Simulation summary

Compound	Symmetry	Case	Theory	Remark	a_iso(¹⁴N) [MHz]	Axial part b of the ¹⁴N hyperfine interaction (A∥ = a_iso + 2b) [MHz]
wurtzite AlN	-	(Be_Al–Y_Al) defect complex, charge 0, spin 1/2, about C1 symmetry, nucleus: N with 1 Be at 1.79 Å and 3 Al at 1.88 to 1.89 Å, 2.61 Å from the atom with the most spin	r²SCAN on HSE06 geometries	in a test radical the isotropic part was over 25% off the all-electron value	20.4	8.67
wurtzite GaN	P6_3mc	Ru_Ga defect, charge -1, spin 2, about Cs symmetry, nucleus: N with 3 Ga at 1.90 Å and 1 Ru at 2.15 Å, 2.15 Å from the atom with the most spin, mean of 2 alike	r²SCAN on HSE06 geometries	the ground state is unsure; in a test radical the isotropic part was over 25% off the all-electron value	6.70	0.88